First-principles data

crystal, symmetry, functional, net moment [μB per atom]
GeC3P, "C2/m, No. 12", r2SCAN+rVV10, 0.00